hydroxylated α-cristobalite SiO2(101) (single silanols, 4.9 OH/nm²), band of the Si-O stretch of O bonded to Mg and Si (the lower in wavenumber of 2 such; one mode per cell) at the reacting site before the step Mg-O-H* + Hf(NMe2)4 → Mg-O-Hf(NMe2)3* + HNMe2 (earlier: MgCp2 binds at O-H and loses Cp as CpH, then H2O replaces the grafted group's Cp with OH, releasing CpH), supercell cross-section 1.6 nm² by PBEsol (remark: other bonds also changed, which the equation doesn't show) => average interatomic distance in the bonds that stretch 1.591 Å